DFT results

| Compound | System | Functional | Remark | Imaginary frequency of F with host atoms frozen, lowest of three modes [cm-1] | F vibrational frequency (host atoms fixed, middle of three modes) [cm-1] | Frequency of the highest of three localized F vibrations with the host held fixed [cm-1] |
|---|---|---|---|---|---|---|
| added fluorine atom in amorphous Ta4N | single supercell, highest TS on the easiest percolation path, d(Ta) = 1.99, 2.02, 2.07 Å | DFT-r2SCAN | a learned potential made the glass | 160 | 445 | 647 |